Calculated properties

Task: estimate the PBEsol+SOC result for Ge substituting for O in Li2O (Fm-3m) (1 in 16).
Answer: net spin moment of the cell 1.981 μB, largest spin moment on one atom 0.662 μB and largest orbital moment on one atom, in size 0.248 μB

Q: What does PET-MAD-S 1.6 (machine-learned potential) give for the neutral silicon vacancy (V_Si) (next to 1 Mo, 2 Nb, 5 Si and 2 W) in Mo₂WNbSi₈ (No. 139) (24-site supercell, all Δμ = 0 relative to the elemental phases)?
A: The defect formation energy is 2.34 eV.

Task: estimate the PET-OMat-S (machine-learned potential) result for a bromine-on-iodine substitution (Br_I) (next to 1 Ca and 2 Sr) in CaSrI₄ (No. 10) (1 out of 16) (remark: doubtful: it includes the strain energy of another functional's geometry).
Answer: substitution energy -0.64 eV

Task: estimate the GAM result for As substituting for Te (site 3 of 3) in a sheet of Sb4STe5 (1 in 10) (remark: doubtful).
Answer: work function 4.88 eV